- thermal atomic layer deposition of IrSi from (cyclopentadienyl)bis(ethylene)iridium and then SiH<sub>3</sub>CH<sub>3</sub> on the silicon-terminated IrSi(011) surface (lattice parameters b < a < c), doses: 10 Pa for 2 s then 100 Pa for 10 s, with 5 s purges: a mean-field microkinetic model on RPBE//rev-vdW-DF2 (worse than guessing on published processes) (remark: this model missed its lab check; growth from the precursor alone may be false; the model has no sink for the precursor's carbon, so any that stays limits growth; no growth of IrSi, with solid C favoured; that may be false, as this functional puts deposition too far uphill; not yet steady) net Ir growth per cycle (100 °C) 0.00 atoms/nm², net Si growth per cycle (100 °C) 0.011 atoms/nm², net Ir growth per cycle (200 °C) 0.00 atoms/nm², net Si growth per cycle (200 °C) 0.00 atoms/nm², net Ir growth per cycle (300 °C) 0.00 atoms/nm², net Si growth per cycle (300 °C) 0.00 atoms/nm²
- Hf<sub>0.5</sub>Zr<sub>0.5</sub>O<sub>2</sub>/SiO<sub>2</sub>/Si(001), O atom (bonded to 2 Si at 1.59 to 1.67 Å with an angle of 139°; 3.5 Å from the defect's centre; 0.8 Å into the amorphous SiO2 from the Si/SiO2 interface at the channel's lower face) at a Si dangling bond (backed by three Si) (charge -1; 0.4 Å into the Si from the Si/SiO2 interface at the channel's lower face) in a stack: HSE06 ΔSCF (remark: atoms' shifts narrowly missed their lab check; one small model of the interface) core-level O 1s binding-energy shift (relative to the same atom without the defect) -0.49 eV
- La2Pd2In (space group P4/mbm), r2SCAN structure: LAK mean Fermi velocity 4.43 ×10⁵ m/s
- dimer-reconstructed Si(100)-(2×1) surface, each dimer atom capped by one H, after uptake of 3.4 HF nm⁻², lateral cell area of 1.18 nm²: r²SCAN+rVV10 (remark: a rebuilt layer, which a real surface needn't reach) mean Bader charge before the modification (lifted surface Si bonded to 3 F of the added atoms) 0.68 e, mean Bader charge after the modification (lifted surface Si bonded to 3 F of the added atoms) 2.12 e, mean length of the intact back bonds to Si before the modification (lifted surface Si bonded to 3 F of the added atoms) 2.408 Å, mean length of the intact back bonds to Si after the modification (lifted surface Si bonded to 3 F of the added atoms) 2.329 Å
- gamma-TiH (space group P42/mmc), r2SCAN structure: r²SCAN + Boltzmann transport with a constant relaxation time (remark: this method missed its lab check on Hall coefficients for a constant mean free path; the lattice has imaginary phonons at 295 K in one or more functionals; a component's sign depends on the scattering that is assumed; so anisotropic that a polycrystal's value can lie far from the mean) ordinary weak-field Hall coefficient at 295 K (negative if electron-like) (field along a) -0.152 ×10⁻¹⁰ m³/C, ordinary weak-field Hall coefficient at 295 K (negative if electron-like) (field along c) 1.64 ×10⁻¹⁰ m³/C, ordinary weak-field Hall coefficient at 295 K (negative if electron-like) (averaged over directions) 0.444 ×10⁻¹⁰ m³/C
- densified amorphous SiO2, one N2 molecule, at one cell's bottleneck, in a ring of 7 Si and 7 O atoms, centred 1.93 Å from the nearest atom of the undisturbed glass, closest contact N to O 2.45 Å: r²SCAN+rVV10 (remark: the glass is a bond-switching model) length of the hop over the barrier 7.0 Å, largest net move of an atom of the glass in the hop over the barrier 0.3 Å, barrier of that single hop from its shallower side (at coarser settings) 1.87 eV, barrier of that single hop from its deeper side (at coarser settings) 2.04 eV
- contact between (111)-oriented fcc Rh and (110)-oriented CsCl-type RhAl, bottom-to-top order, commensurate at 10:5 surface unit cells, ≤2.4% strain, close-packed directions aligned: PBEsol + Landauer transport (remark: the same calculation in r2SCAN missed its lab check on sharp joins of pure metals; an idealized interface) specific resistance 2.25 fΩ m², mean electron reflection probability (incident from the lower Rh) 87.6 %, mean electron reflection probability (incident from the upper RhAl) 34.7 %, Landauer conductance per area 0.2719 ×10¹⁵ S/m²
- MoSe<sub>2</sub>–WSe<sub>2</sub>–MoSe<sub>2</sub> trilayer slab with atomic planes in the sequence AbA BcB CbC from bottom to top, stacking order: bottom → top, anions: uppercase, in-plane lattices: strained to match: HSE06 on r²SCAN+rVV10 geometries (remark: not checked against measurements) share of the conduction band minimum on layer 2 from the bottom 0.00 %, share of the conduction band minimum on layer 3 from the bottom 0.00 %
- bare GaAs(110), O atom (in O2; bonded to O, and to As and Ga of the surface) of reacted O3 (split into O2 (on As and Ga) and O (on Ga)), coverage 0.74 per nm²: r²SCAN on r²SCAN+rVV10 geometries (remark: other products may be lower) Bader charge of O (ground state) -0.65 e
- gaseous SiH(NHtBu)2⁺, singlet, cation of: bis(tert-butylamido)hydridosilicon: ωB97X-D3(BJ) Si-H distance (center to ligand) 1.462 Å, Si-N distance (center to ligand) 1.646 Å, smallest H-Si-N angle 114 degrees, largest H-Si-N angle 120 degrees, N-Si-N angle 126 degrees
- dissociation of an isolated BH(AsH<sub>3</sub>) molecule into B(AsH<sub>3</sub>) and H⁻ upon capture of a free electron: r²SCAN-D4//ωB97X-D3(BJ) (remark: not checked against measurements; a ground state's spin is unsure; a species has a lower, rearranged form; the neutral has a lower form) thermochemical threshold energy at 0 K 3.17 eV
- Pca2_1 ZrO<sub>2</sub>:(La,Ge) with 6.25% La and 3.12% Ge on the cation sublattice and 1.56% charge-compensating V_O on the O sublattice, stress-free, Zr<sub>29</sub>La<sub>2</sub>GeO<sub>63</sub> SQS supercell, one configuration: r²SCAN+rVV10 mean Born effective charge of La 4.33 e, mean Born effective charge of Zr 5.35 e, mean Born effective charge of Ge 3.93 e, mean Born effective charge of O -2.66 e
- TaCl<sub>2</sub>Br<sub>3</sub>⁻(g) → TaCl<sub>2</sub>Br<sub>2</sub>⁻(g) + Br(g): ωB97M-V//ωB97X-D3(BJ) (remark: not checked against measurements; far from the other functionals) dissociation energy at 0 K 3.49 eV
- bare Ru(0001) vs. hydroxylated m-ZrO<sub>2</sub>(-111), σ(μ-OH) = 4.5 nm⁻², initial uptake of bis(ethylcyclopentadienyl)ruthenium after the inhibitor (dimethylamino)trimethylsilane (100 Pa; a full layer wherever it stays), precursor partial pressure 10 Pa: transition-state theory on rev-vdW-DF2//r²SCAN+rVV10 (no better than guessing on published processes) (remark: this method missed its lab check on sticking probabilities; first steps on ideal surfaces, not a film's selectivity; this approach missed its lab check on selectivity; uptake on Ru(0001) is rough) log10 of the uptake rate on Ru(0001) over that on ZrO2 (150 °C) 64.6
- gas-phase dissociative attachment (e + Rh(SiH<sub>3</sub>)(CO)<sub>4</sub> → CO + Rh(SiH<sub>3</sub>)(CO)<sub>3</sub>⁻): B2GP-PLYP-D3(BJ)//ωB97X-D3(BJ) (remark: not checked against measurements) thermochemical threshold energy at 0 K -0.81 eV
- wurtzite GaN doped with 4.17% B on the cation sites, stress-free, Ga<sub>46</sub>B<sub>2</sub>N<sub>48</sub> SQS supercell, one configuration: r²SCAN+rVV10 volume per cation site 22.07 Å³, c/a ratio 1.629, mean internal parameter u 0.3766
- bare Ru(0001), reaction Ta(NMe2)5 → C10H29N5Ta* + H* (by C-H scission; Ta(NMe2)5 = pentakis(dimethylamido)tantalum) at a full inhibitor layer of acetylacetone (enol) (bound by Hacac → C5H7O2* + ½ H2; 2.5 per nm²), 1.57 nm² cell: r²SCAN+rVV10 Bader charge of the reacting Ru atom at the transition state 0.05 e, Bader charge of the reacting C atom at the transition state 0.60 e, Bader charge of the reacting H atom at the transition state -0.17 e
- a-In–Ga–Zn–O with cation ratio In:Ga:Zn = 2:2:1, Ga atom (neighbours O at 1.79, 1.87, 1.88 and 2.00 Å; nearest metal Ga at 2.84 Å; 3.25 Å from the defect) at interstitial H (charge +1; as a hydroxyl; nearest metals Ga at 2.3 Å, Zn at 2.5 Å, Zn at 2.9 Å, In at 3.0 Å and In at 3.1 Å): LAK ΔSCF on r²SCAN geometries (remark: not checked against measurements; a learned potential made the glass; without the cell's charged background, about 0.2 eV higher per unit of positive charge) core-level Ga 2p binding-energy shift (relative to its element's mean in the defect-free film) 0.18 eV
- pristine Mo(110), MoCl5 adsorbed on a full inhibitor layer of hexafluoroacetylacetone (enol) (bound by Hhfac → C5HO2F6* + ½ H2; 2.6 per nm²), lateral cell area: 1.54 nm²: optB88-vdW//r²SCAN+rVV10 (remark: not checked against measurements; the adsorbed precursor has a lower state, perhaps behind a barrier) molecular adsorption energy (negative if bound) -0.62 eV
- a-Si<sub>3</sub>N<sub>4</sub> surface at coverages of 4.3 nm⁻² for NH<sub>2</sub> and 4.3 nm⁻² for NH, surface N atom (bonded to H and 2 Si, and to Hf of the adsorbate; donating an H bond to N; 2.1 Å below the adsorbate-free surface's top heavy atom) beside the adsorbed product of the step N-H* + Hf(NMe2)4 → N-Hf(NMe2)3* + HNMe2, adsorption density 0.86 nm⁻²: r²SCAN on r²SCAN+rVV10 geometries (remark: one small patch, and a learned potential made the glass; the surface is metastable, as it has a lower form; the product may have lower forms) Bader charge of N (ground state) -1.94 e, Bader charge of N (with the core hole, counting its charge) -1.58 e
- gaseous ZnMe(OCH2CF3), name: methyl(2,2,2-trifluoroethoxo)zinc: binary-encounter-Bethe (BEB) theory on Hartree-Fock orbitals with an ωB97M-V threshold (remark: not checked against measurements) electron-impact ionization rate coefficient (Maxwellian electrons, kT = 2 eV) 1.6e-16 m³/s, electron-impact ionization rate coefficient (Maxwellian electrons, kT = 3 eV) 1.5e-15 m³/s, electron-impact ionization rate coefficient (Maxwellian electrons, kT = 5 eV) 1.1e-14 m³/s, electron-impact ionization rate coefficient (Maxwellian electrons, kT = 10 eV) 6.7e-14 m³/s
- regular Si-O bond near the interface of Al2O3 on Si(001), 0.0 Å into the Si from interface 1, the upper (001) face of Si against Al2O3, total charge 0, reaction: Si-O + H2 → Si-H + H-O: HSE06 + transition-state theory with a kT/h prefactor (remark: one path at one site in one model; not checked against measurements) log10 of the zero-point-corrected forward rate per second (at 125 °C) -17.8, log10 of the zero-point-corrected forward rate per second (at 400 °C) -5.0, log10 of the zero-point-corrected reverse rate per second (at 125 °C) 6.2, log10 of the zero-point-corrected reverse rate per second (at 400 °C) 9.2
- Mo6SbS8 (space group R-3), r2SCAN structure: r²SCAN + SOC mean Fermi velocity 1.95 ×10⁵ m/s
- intermediate in the aqueous cleavage of the Ga-As bond of GaCl2(H2O)-AsH2 (a cluster model of GaAs) by acid hydrolysis with H3O⁺, 3 further explicit waters, etchant at 1 mol/L, hydrolysis; at this point: with the bond whole and no new group other than water on the metal: ωB97M-V/SMD//B3LYP-D4 Ga-As Wiberg bond order (bond to the leaving group) 0.75, intrinsic atomic orbital charge on the central Ga 0.88 e, intrinsic atomic orbital charge on the leaving As 0.44 e